Within r2SCAN, CoNiGa₂ (P4/mmm) is found to have an ε1 at 633 nm of 0.45 and an ε2 at 633 nm of 11.
Within r2SCAN, Sc2PdAu (P4/mmm) is found to have a reflectivity (450 nm) of 21 %, a reflectivity (550 nm) of 36 %, a reflectivity (633 nm) of 54 % and a reflectivity (650 nm) of 58 %.
C₁₀H₂₈ClN₅O₁₁S (C2) was studied in r2SCAN+rVV10, where its formation energy relative to the convex hull equals 177 meV/atom, its crystal binding energy relative to isolated atoms equals 4.19 eV atom⁻¹ and its density equals 1.63 g cm⁻³.
Within HSE06, MgIn₂(BO₃)₂ (P-1) is found to have a theoretical energy gap of 3.5 eV.
HfRh₅Ga₄ (P4/mmm) was studied in r2SCAN, where its bulk resistivity times mean free path along the axis where the product is largest equals 25.5 ×10⁻¹⁶ Ω m².
Within r2SCAN, BaSrMgAg (F-43m) is found to have a dip position in the reflection spectrum of 650 nm and a reflectivity at the dip of 30 %.
Within r2SCAN, Sc₆GaAs₂ (P-62m) is found to have an ε1 at 633 nm of 6.9 and an ε2 at 633 nm of 20.
Within r2SCAN, MgPtO₃ (Cmcm) is found to have an effective mass of electrons of 1.10 mₑ.